Simulation summary

HSE06 run on interstitial C defect in the near-interface region of a SiO2/4H-SiC(11-20) stack, 0.7 Å into the amorphous SiO2 from interface 2, bonded to 1 C + 1 O at charge +2, bonded to 1 C + 1 O + 1 Si at charge -2, Fermi level at the VBM of 4H-SiC, against graphite (remark: one site in one model; not checked against measurements) finished: formation energy (charge +2) = -0.58 eV, formation energy (charge +1) = 1.14 eV, formation energy (charge 0) = 1.48 eV, formation energy (charge -1) = 4.59 eV, formation energy (charge -2) = 8.71 eV
r2SCAN+rVV10//rev-vdW-DF2 run on atomic O coadsorbed with 3.9 preadsorbed CO per nm² on Ir(111), in-plane cell area 1.03 nm² (remark: the same calculation in rev-vdW-DF2 missed its lab check on clean surfaces) finished: formation energy (against H2O(g) and H2(g)) = 0.42 eV, change in adsorption energy from the clean surface (positive if weaker) = -0.01 eV
r2SCAN+rVV10//rev-vdW-DF2 run on HCO/Rh(111) with 1.9 acac nm⁻² preadsorbed, 1.57 nm² cell, acac: acetylacetonate (remark: the same calculation in rev-vdW-DF2 missed its lab check on clean surfaces; the slab's lower magnetic state isn't used) finished: formation energy (against CH4(g), H2O(g) and H2(g)) = 1.33 eV
HISS run on H interstitial close to the Si(111)/Si3N4 interface, 4.1 Å into the Si from interface 2, bonded to 2 Si at charge +1 and to 1 Si at charge -1, EF at the Si VBM, vs. H2 molecules (remark: one site in one model; not checked against measurements) finished: formation energy (charge +1) = 0.45 eV, formation energy (charge 0) = 1.56 eV
rev-vdW-DF2 run on COOH adsorbed on Mo(321) already carrying 5.4 I adatoms per square nanometre, in-plane cell area 1.11 nm² (remark: this method missed its lab check on clean surfaces) finished: formation energy (against H2O(g), CH4(g) and H2(g)) = 1.39 eV, change in adsorption energy from the clean surface (positive if weaker) = 1.02 eV
r2SCAN run on interstitial H near the interface of amorphous Al2O3 on β-Ga2O3(-201), 5.0 Å into the β-Ga2O3 from interface 2, bonded to 1 O at charge +1, bonded to 2 Ga at charge -1, Fermi level at the VBM of β-Ga2O3, against H2 molecules (remark: one site in one model; not checked against measurements) finished: formation energy (charge +1) = -2.14 eV, formation energy (charge -1) = 4.54 eV
rev-vdW-DF2 run on N atom on the mixed Al/Co-terminated CoAl(110) surface bearing 6.6 AlCl/nm², in-plane cell area 0.91 nm² (remark: this method missed its lab check on clean surfaces) finished: formation energy (against NH3(g) and H2(g)) = 0.51 eV, change in adsorption energy from the clean surface (positive if weaker) = 0.46 eV
rev-vdW-DF2 run on CF2C(O)CC(CF3)O adsorbed on Al/Cu-terminated η2-CuAl(001) (axes b < c < a) (remark: this method missed its lab check) finished: formation energy (against H2O(g), CH4(g), HF(g) and H2(g)) = 7.58 eV
rev-vdW-DF2 run on CH2 adsorbed on Si-terminated NiSi2(111) precovered with 3.5 CH3 per nm², 1.15 nm² cell (remark: this method missed its lab check on clean surfaces) finished: formation energy (against CH4(g) and H2(g)) = 1.06 eV, change in adsorption energy from the clean surface (positive if weaker) = -0.01 eV
HISS run on V_Ga near the interface of SiO2 on the polar faces of Al0.25Ga0.75N, 1.2 Å into the Al0.25Ga0.75N from interface 2, the N face, (000-1), of Al0.25Ga0.75N against SiO2, at a site bonded to 4 N, Fermi level at the VBM of Al0.25Ga0.75N, against α-Ga (remark: one site in one model; the defect moves or rebonds away from this site; a hybrid's energy for a metal is a doubtful reference; not checked against measurements) finished: formation energy (charge -1) = 8.60 eV, formation energy (charge -2) = 10.87 eV
HISS run on one F atom replacing one O atom in amorphous Ga-Zn oxide (Ga:Zn atomic ratio 2:1), averaged across sites, EF at the CBM, relative to half the F2 and half the O2 energies (remark: a learned potential made the glass; not checked against measurements) finished: formation energy (charge +1) = 0.31 eV, formation energy (charge -1) = 0.29 eV
r2SCAN run on As on Si's site near the interface of SiO2 on Si(001) (model 3), 1.6 Å into the amorphous SiO2 from interface 2, at a site bonded to 4 O, Fermi level at the VBM of Si, against grey As and Si (remark: one site in one model; not converged with the cell's size; not checked against measurements) finished: formation energy (charge +1) = 5.55 eV
optB88-vdW//rev-vdW-DF2 run on Al(C2H5)(EtCp) adsorbed on Al-terminated NiAl(100) (remark: the same calculation in rev-vdW-DF2 missed its lab check; an adsorbate's ring lies on the surface, and has nearly left its metal; some starts fell apart, so it may be short-lived) finished: formation energy (against Al(s), CH4(g) and H2(g)) = 5.78 eV
r2SCAN run on interstitial O near the interface of orthorhombic Hf0.5Zr0.5O2(100) on amorphous SiO2, 0.5 Å into the amorphous SiO2 from interface 2, bonded to 1 O + 1 Zr at charge 0, bonded to 1 Hf + 1 Si + 1 Zr at charge -2, Fermi level at the VBM of orthorhombic Hf0.5Zr0.5O2, against O2 molecules (remark: one site in one model; not checked against measurements) finished: formation energy (charge 0) = 1.89 eV, formation energy (charge -2) = 3.64 eV
RPBE//rev-vdW-DF2 run on SiH2I on PtSi(011) (axes b < a < c), Si termination, precovered with 5.1 F per nm², in-plane cell area 1.58 nm² (remark: the same calculation in rev-vdW-DF2 missed its lab check on clean surfaces) finished: formation energy (against SiH4(g), HI(g) and H2(g)) = 0.01 eV, change in adsorption energy from the clean surface (positive if weaker) = 1.24 eV
DD-PBE0 run on one F atom replacing one O atom in amorphous Ga-Zn oxide (Ga:Zn atomic ratio 5:1), on a threefold O site with Ga (1.81, 1.92 Å) and Zn (2.02 Å) neighbors in the defect-free host, Fermi energy at the conduction band edge, with respect to ½F2 and ½O2 (remark: a learned potential made the glass; not checked against measurements; one site in one model; the ion has left its site, so it's more like an interstitial near a neutral vacancy) finished: formation energy (charge -1) = -0.03 eV